DD-PBE0 on HSE06 geometries run on hafnium oxide [Pca2₁], silicon–oxygen defect pair (Si_Hf–Oᵢ), charge -1, spin 1/2, about C1 symmetry, nucleus: Hf with 7 O at 2.03 to 2.21 Å, 3.42 Å from the atom with the most spin (remark: this charge is never the stable one; the electron may be partly the host's own) finished: Voronoi spin population of the atom = 0.004 electrons
r2SCAN on HSE06 geometries run on silicon, tin–chromium defect pair (Sn_Si–Crᵢ), charge +1, spin 5/2, about C2v symmetry, nucleus: Si with 4 Si at 2.34 to 2.36 Å, 4.54 Å from the atom with the most spin, mean of 4 alike finished: Voronoi spin population of the atom = 0.009 electrons